[GLLB-SC] Mg2PBr (space group R3m), (11-20) plane strained biaxially by -2% (remark: doubtful): reciprocal of the direction-averaged inverse hole effective mass = 0.563 mₑ
[rev-vdW-DF2] ordered W0.5Mo0.5Te2 (space group C2/m), under uniaxial strain of -0.75% in the [010] direction (remark: doubtful): reciprocal of the direction-averaged inverse hole effective mass = 0.604 mₑ
[LAK] Sc2BiFeO6 (space group Cm) (remark: doubtful): reciprocal of the direction-averaged inverse hole effective mass = 1.388 mₑ
[PBE+D3(BJ)] SrSnS3 (space group Pnma), under uniaxial strain of +1.5% in the [100] direction: reciprocal of the direction-averaged inverse hole effective mass = 0.839 mₑ, total energy per atom referenced to zero strain = 0.880 meV/atom, σ (uniaxial, tension positive) = 0.796 GPa